DFT results

Crystal  Symmetry  Case  Theory  Remark  Result
tetragonal CsKRb2Mg4Bi4  No. 107  -  HSE06  -  bulk modulus 18 GPa
tetragonal WAl  No. 123  on the lattice of TiAl  EAM (force field)  -  lowest optical phonon at the zone centre (negative if imaginary) 156.4 cm⁻¹
rhombohedral MnCo2Zn4  No. 166  -  r²SCAN  -  density of states within about 0.2 eV of the Fermi level 0.409 states/eV per atom; spin polarisation near the Fermi level -17.40 %; largest spin moment on one atom 3.582 μB
rhombohedral CoPdGe4  No. 166  -3% biaxial strain in the (0001) plane, other dimensions held  HSE06  -  density of states within about 0.2 eV of the Fermi level 0.205 states/eV per atom; energy relative to the unstrained cell 28.40 meV/atom; mean in-plane stress, positive in tension -10.10 GPa
Rb2PdF3Br  Amm2  -  AM05  doubtful  hole mass (harmonic mean over directions) 2.659 m_e
TaPd2  Immm  -2.25% biaxial strain in the (100) plane, other dimensions held  HSE06  without LO-TO splitting  top optical phonon 233 cm-1
B19 MoRh  -  -  HSE06  -  lowest optical phonon at the zone centre (negative if imaginary) -89.82 cm⁻¹
hexagonal TiNiSi  No. 189  -  SCAN+rVV10  -  density of states within about 0.2 eV of the Fermi level 0.569 states/eV per atom